Compound & Symmetry & System & Functional & Remark & Result \\
\hline
(010) monoclinic Al3Cu surface & C2/m & d_slab = 8.3 Å & PBEsol & doubtful & electronic density of states near the Fermi level (within about 0.2 eV) 0.350 states/eV per atom \\
monoclinic PdSi2Ti & P21/m & - & PBEsol & - & electronic density of states near the Fermi level (within about 0.2 eV) 0.332 states/eV per atom \\
Si2TaTi & - & thin film exposing the (100) face, slab thickness of about 10 Å, surface indexed in the ordered cell & PBE & - & electronic density of states near the Fermi level (within about 0.2 eV) 0.617 states/eV per atom \\
monoclinic HfS2TaTe2 & P2/m & 2D slab, 3-layer & LDA & - & electronic density of states near the Fermi level (within about 0.2 eV) 0.508 states/eV per atom \\
Ga2NbSc & - & thin film exposing the (110) face, approximately 8 Å thick, with Hf on the outermost Nb sites & WC & - & electronic density of states near the Fermi level (within about 0.2 eV) 0.780 states/eV per atom \\
NbP & P-6m2 & (11-20) surface, 8.2 Å film & PBEsol+SOC & - & electronic density of states near the Fermi level (within about 0.2 eV) 0.540 states/eV per atom \\
Al2NiRu & - & thin film exposing the (110) face, approximately 10 Å thick, with Cu on the outermost Al sites & PBE & - & electronic density of states near the Fermi level (within about 0.2 eV) 0.786 states/eV per atom; maximum local spin moment 0.000 μ_B \\
MoSi2-type Ti2Zn & - & - & RPBE & - & electronic density of states near the Fermi level (within about 0.2 eV) 0.977 states/eV per atom; mean Fermi velocity ⟨vF⟩ 2.739 10⁵ m/s \\
(100) orthorhombic NiSi2Zr surface & Pmn21 & d_slab = 5.8 Å & LDA & - & electronic density of states near the Fermi level (within about 0.2 eV) 0.624 states/eV per atom \\
(110) L10 FeNi surface & - & d_slab = 8.7 Å & r2SCAN & - & electronic density of states near the Fermi level (within about 0.2 eV) 0.778 states/eV per atom; spin polarization near the Fermi level -64.71 %; maximum local spin moment 3.220 μ_B \\
(010) monoclinic ordered Hf0.5Ti0.5Si surface & P21/m & d_slab = 7.4 Å & PBE & - & electronic density of states near the Fermi level (within about 0.2 eV) 0.597 states/eV per atom \\
(110) orthorhombic CoCu2Ni surface & Pmmm & d_slab = 8.1 Å & PBEsol & - & electronic density of states near the Fermi level (within about 0.2 eV) 1.125 states/eV per atom; spin polarization near the Fermi level -62.84 %; maximum local spin moment 1.724 μ_B \\